First-principles data

At the AM05 level, the neutral V_In defect (site 2 of 2) in cubic diindium trioxide (supercell of 40 atoms) shows a net spin moment of the cell of 3 μB and a largest spin moment on one atom of 0.330 μB.
At the DFT-r2SCAN level, the neutral V_N defect (site 1 of 4) in monoclinic Mg2SnSiN4 (Pc) (supercell of 32 atoms) shows a net spin moment of the cell of 1 μB and a largest spin moment on one atom of 0.066 μB.
According to DFT-PBEsol, the Mo_Ta defect (site 2 of 2) in monoclinic LaYTa2O8 (C2) (1 out of 8) has a net spin moment of the cell of 1 μB and a largest spin moment on one atom of 0.422 μB.
At the AM05 level, S substituting for N (site 3 of 3) in BaSi6N8 (Imm2) (1 in 16) (remark: doubtful) shows a net spin moment of the cell of 0.111 μB and a largest spin moment on one atom of 0.005 μB.
At the r2SCAN+rVV10 level, the Ta_Mo defect in a sheet of molybdic anhydride (x_Ta = 25%) shows a net spin moment of the cell of 1 μB and a largest spin moment on one atom of 0.630 μB.
According to DFT-r2SCAN, Ga substituting for C in LiC (Immm) (1 in 16) has a net spin moment of the cell of 1 μB and a largest spin moment on one atom of 0.190 μB.
According to DFT-PBEsol, the neutral Li_i defect in tetragonal Lu2NbVO8 (I-4) (supercell of 24 atoms) has a net spin moment of the cell of 1 μB and a largest spin moment on one atom of 0.371 μB.
According to DFT (LDA), Pb substituting for Y in ScYAlN3 (P3m1) (1 in 4) (remark: doubtful) has a net spin moment of the cell of 0.153 μB and a largest spin moment on one atom of 0.029 μB.
According to DFT-PBEsol, the neutral V_Ru defect in hexagonal perovskite Ba3CaRu2O9 (supercell of 30 atoms) (remark: doubtful: the cell isn't fully relaxed) has a net spin moment of the cell of 3.087 μB and a largest spin moment on one atom of 0.989 μB.
At the PBE+D3(BJ) level, the Ag_Cd defect in trigonal H2CdO2 (P-3m1) (x_Ag = 16.7%) shows a net spin moment of the cell of 0.999 μB and a largest spin moment on one atom of 0.444 μB.
According to revPBE, the Tl_Si defect in trigonal SiGe11 (P3m1) (1 out of 4) (remark: doubtful: the moment doesn't fit the electron count, so bands are partly filled on this k-mesh) has a net spin moment of the cell of 0.593 μB and a largest spin moment on one atom of 0.092 μB.
According to DFT-PBEsol, the neutral V_Zn defect in cubic double perovskite barium zinc tungstate (supercell of 40 atoms) (remark: doubtful: the moment doesn't fit the electron count, so bands are partly filled on this k-mesh) has a net spin moment of the cell of 1.891 μB and a largest spin moment on one atom of 0.141 μB.